First-principles data

RPBE//rev-vdW-DF2 predicts that the reaction H2O* + Br* → HBr* + OH* on Mo(321) precovered with 6.3 Br per nm² (1.11 nm² cell) (remark: the saddle has no imaginary mode on a rigid slab; the saddle is mainly another motion than the bond's breaking) has an activation barrier from the separately adsorbed reactants of 0.81 eV and a reverse activation barrier from the separately adsorbed products of 0.47 eV.